Calculated properties

Formula; Symmetry; Case; Method; Remark; Result
delta-AuSn; P63/mmc; Ge substituting for Au, 1 in 16; BEEF-vdW; doubtful: it includes the strain energy of another functional's geometry; substitution energy 0.8 eV
Al2Se5 (aluminum selenide); C2/m; -; HSE06+D3; -; mean spacing of the layers 6.488 Å
Fe2Ge (iron germanide); P-62m; (10-10) facet, t_film = 5.7 Å; PET-OMat-S (machine-learned potential); -; surface energy 1.7 J/m²
intermetallic CoNi2Cu (11-20); R-3m; t_film = 3.7 Å; hybrid DFT (HSE06); doubtful: the run may have ended in a false, metastable or unconverged electronic or spin state; net moment 0.9 μB per atom
YCuW2O8 (yttrium copper tungsten oxide); P-1; -; BEEF-vdW; -; "onset of strong absorption (10 per μm) 1.979 eV; reflectance at 589 nm 24.29 %; refractive index at 589 nm 2.772; extinction coefficient at 589 nm 0.645; refractive index at 193 nm 1.822; extinction coefficient at 193 nm 0.917"
intermetallic FePd2Ni5 (100); I4/mmm; t_film = 5.5 Å; DFT (PBEsol); -; "density of states within about 0.2 eV of the Fermi level 1.227 states/eV per atom; spin polarisation near the Fermi level -66.54 %; largest spin moment on one atom 3.020 μB"
AgTeF6; Fm-3m; neutral fluorine self-interstitial, 32-atom supercell, elemental reference states; DFT (LDA); doubtful: it includes the strain energy of another functional's geometry; defect formation energy 0.6 eV
intermetallic Nb2CoAl3 (10-10); P63/mmc; t_film = 4.4 Å; PBEsol+SOC; -; work function 4.0 eV